DFT results

HSE06 ΔSCF on r2SCAN+rVV10 geometries run on hydroxylated wurtzite ZnO(0001), with 5.6 bridging OH per nm², surface Zn atom (bonded to 3 O, and to O of the adsorbate; 1.4 Å below the adsorbate-free surface's top heavy atom) beside intact adsorbed iPrOH, coverage 0.92 per nm² (remark: the slab has an unscreened polarization field; the slab's own field lowers the top's lines by roughly 0.2 eV against the substrate's; its calibration, in a metal, may not carry over; at best metastable, as a reacted form is lower; a bond of the surface opens) finished: binding energy E_b of the zinc 2p3/2 level with respect to the vacuum level of the surface without adsorbates (calibrated to one measured line) = 1024.26 eV